Calculated properties

[r2SCAN+rVV10] hydroxylated m-ZrO2(001) at a bridging OH coverage of 7.5 nm⁻², surface Zr atom (bonded to 6 O, and to O of the adsorbate; 1.1 Å below the adsorbate-free surface's top heavy atom) beside the adsorbed product of the step O-Hf(NEtMe)3* + H2O → O-Hf(NEtMe)2(OH)* + HNEtMe (earlier: Hf(NEtMe)4 binds at O-H and loses NEtMe as HNEtMe), θ = 0.93 nm⁻² (remark: the product may have lower forms): shortest Zr–O bond = 2.02 Å, largest bonded Zr–O distance = 2.32 Å, Zr–O bond length to the adsorbate = 2.30 Å